RPBE run on trigonal GeP2Yb (P3m1), at 4 GPa finished: electronic density of states near the Fermi level (within about 0.2 eV) = 0.813 states/eV per atom, mean Fermi speed = 2.698 10⁵ m/s